DFT results

Task: estimate the r2SCAN+rVV10 result for ThCBr [P21/c].
Answer: volume per atom 23.5 Å³/atom

Task: estimate the r2SCAN meta-GGA result for VS [Cmcm].
Answer: total magnetic moment per atom 0.00 μ_B/atom

Task: estimate the GGA-PBEsol result for hexagonal Sm3Y3MoTe2 [P-62m].
Answer: f-electron excitation energy to the unoccupied bands in the Hubbard-I approximation 5.7 eV

Task: estimate the r2SCAN+rVV10 result for β-cadmium indium selenide [I-4].
Answer: E_form -0.71 eV atom⁻¹

Task: estimate the r2SCAN+rVV10 result for trigonal Cs2OsF6 (cesium hexafluoroosmate(IV)) [P-3m1] (remark: the magnetic order is undecided).
Answer: maximum local magnetic moment 1.00 μB and magnetization 0.00 T

Task: estimate the r2SCAN+U result for orthorhombic RbKMnFe4O9 [Cmcm].
Answer: total magnetic moment per atom 0.00 μ_B/atom

Task: estimate the r2SCAN+rVV10 result for tetragonal SrNi2P2 [I4/mmm].
Answer: volume per atom 16.5 Å³/atom

Q: What does r2SCAN+U give for monoclinic NiMn2Cl6 [P2/m] (remark: the magnetic order is undecided)?
A: The maximum local magnetic moment is 4.49 μB, the magnetization is 0.48 T and the energy advantage of parallel spin alignment over the best alternative arrangement is -24 meV per magnetic atom.

Q: What does r2SCAN meta-GGA give for LiCo3Si2 [P-3m1]?
A: The volume per atom is 10.1 Å³/atom.

Task: estimate the r2SCAN meta-GGA result for tetragonal LiSrNbS4 [I-4].
Answer: volume per atom 25.0 Å³/atom

Task: estimate the r2SCAN meta-GGA result for tetragonal BaTl [I4/mmm].
Answer: volume per atom 37.9 Å³/atom

Task: estimate the r2SCAN+rVV10 result for NiPSe3 [C2/m].
Answer: maximum local magnetic moment 1.32 μB, magnetization 0.00 T and energy advantage of parallel spin alignment over the best alternative arrangement -63 meV per magnetic atom